Calculated properties

crystal, system, method, remark, core-level Ga 2p binding-energy shift (relative to its element's mean in the defect-free film) [eV]
amorphous InGaZnO4, "Ga atom (with a share of the trapped electrons; neighbours O at 1.84, 1.87, 1.90 and 1.91 Å; nearest metal In at 3.07 Å; 2.26 Å from the defect) at an O vacancy (charge 0; the missing O was bonded to 1 In, 1 Ga and 1 Zn; nearest metals In at 1.8 Å, Zn at 1.9 Å, Ga at 2.3 Å, In at 2.9 Å and In at 3.5 Å)", r²SCAN ΔSCF, not checked against measurements; a learned potential made the glass, 0.34
a-Ga2O3, "Ga atom (with a share of the trapped electrons; neighbours O at 1.87, 1.87 and 1.88 Å; nearest metal Ga at 2.36 Å; 4.85 Å from the defect) at an O vacancy holding one H (charge -1; as H on metal; the missing O was bonded to 3 Ga; nearest metals Ga at 1.6 Å, Ga at 1.9 Å, Ga at 2.4 Å, Ga at 3.2 Å and Ga at 3.5 Å)", LAK ΔSCF on r²SCAN geometries, "not checked against measurements; a learned potential made the glass; metals trap two of the electrons, and in HSE06 such forms are almost never as stable as charge +1; without the cell's charged background, about 0.2 eV higher per unit of positive charge", -0.67